Computed values

Crystal, Space group, Functional, Volumetric mass density [g cm⁻³], E_hull (compound itself excluded from the hull) [meV/atom], Cohesive energy Ec [eV per atom]
Cs12Pb11CrBr24Cl12, P-1, r2SCAN, 4.68, 19, 3.08